{"compound": "CuInHfS4", "space_group": "Imma, no. 74", "system": "p-type carriers", "method": "r2SCAN + spin-orbit coupling", "remark": "The undoped crystal's own electrons and holes change the coefficient by 10 μV/K or more up to 10¹⁸ per cm³ at 600 K and up to 10¹⁹ at 900 K, and the second set's often at heavier doping and lower temperature too. Those values, of which some even have their sign reversed, hang on the gap, and on giving electrons and holes the same relaxation time. r2SCAN usually makes a gap too narrow. HSE06 gives these bands a gap of 1.29 eV", "S at carrier concentration 1e+18 cm⁻³ and T = 900 K [μV/K]": -123, "S at carrier concentration 1e+19 cm⁻³ and T = 900 K [μV/K]": 226, "S at carrier concentration 1e+20 cm⁻³ and T = 900 K [μV/K]": 366, "S at carrier concentration 1e+21 cm⁻³ and T = 900 K [μV/K]": 184}
{"compound": "strontium monoaluminate", "space_group": "C2, no. 5", "system": "p-type carriers", "method": "r2SCAN + spin-orbit coupling", "remark": "The holes are so heavy that they may hop rather than move in bands, which the calculation assumes", "S at carrier concentration 1e+18 cm⁻³ and T = 900 K [μV/K]": 881, "S at carrier concentration 1e+19 cm⁻³ and T = 900 K [μV/K]": 682, "S at carrier concentration 1e+20 cm⁻³ and T = 900 K [μV/K]": 484, "S at carrier concentration 1e+21 cm⁻³ and T = 900 K [μV/K]": 286}
{"compound": "Cs3Bi2Br9", "space_group": "P-3m1", "system": "holes", "method": "r2SCAN + spin-orbit coupling", "S at carrier concentration 1e+18 cm⁻³ and T = 900 K [μV/K]": 683, "S at carrier concentration 1e+19 cm⁻³ and T = 900 K [μV/K]": 485, "S at carrier concentration 1e+20 cm⁻³ and T = 900 K [μV/K]": 286, "S at carrier concentration 1e+21 cm⁻³ and T = 900 K [μV/K]": 80}
{"compound": "MgInF3", "space_group": "C2/m, no. 12", "system": "p-type carriers", "method": "HSE06 + spin-orbit coupling", "S at carrier concentration 1e+18 cm⁻³ and T = 900 K [μV/K]": 766, "S at carrier concentration 1e+19 cm⁻³ and T = 900 K [μV/K]": 568, "S at carrier concentration 1e+20 cm⁻³ and T = 900 K [μV/K]": 370, "S at carrier concentration 1e+21 cm⁻³ and T = 900 K [μV/K]": 175}
{"compound": "rock-salt caesium iodide", "system": "electron carriers", "method": "r2SCAN + spin-orbit coupling", "S at carrier concentration 1e+18 cm⁻³ and T = 900 K [μV/K]": -579, "S at carrier concentration 1e+19 cm⁻³ and T = 900 K [μV/K]": -386, "S at carrier concentration 1e+20 cm⁻³ and T = 900 K [μV/K]": -224, "S at carrier concentration 1e+21 cm⁻³ and T = 900 K [μV/K]": -110}
{"compound": "lanthanum stannate", "space_group": "Fd-3m, no. 227", "system": "p-type carriers", "method": "r2SCAN + spin-orbit coupling", "S at carrier concentration 1e+18 cm⁻³ and T = 900 K [μV/K]": 808, "S at carrier concentration 1e+19 cm⁻³ and T = 900 K [μV/K]": 610, "S at carrier concentration 1e+20 cm⁻³ and T = 900 K [μV/K]": 412, "S at carrier concentration 1e+21 cm⁻³ and T = 900 K [μV/K]": 217}
{"compound": "Al2Si2O7", "space_group": "C2/c, no. 15", "system": "p-type carriers", "method": "HSE06 + spin-orbit coupling", "S at carrier concentration 1e+18 cm⁻³ and T = 900 K [μV/K]": 825, "S at carrier concentration 1e+19 cm⁻³ and T = 900 K [μV/K]": 627, "S at carrier concentration 1e+20 cm⁻³ and T = 900 K [μV/K]": 429, "S at carrier concentration 1e+21 cm⁻³ and T = 900 K [μV/K]": 233}
{"compound": "MgBe2N2", "space_group": "P-3m1, no. 164", "system": "p-type carriers", "method": "r2SCAN + spin-orbit coupling", "S at carrier concentration 1e+18 cm⁻³ and T = 900 K [μV/K]": 751, "S at carrier concentration 1e+19 cm⁻³ and T = 900 K [μV/K]": 553, "S at carrier concentration 1e+20 cm⁻³ and T = 900 K [μV/K]": 356, "S at carrier concentration 1e+21 cm⁻³ and T = 900 K [μV/K]": 175}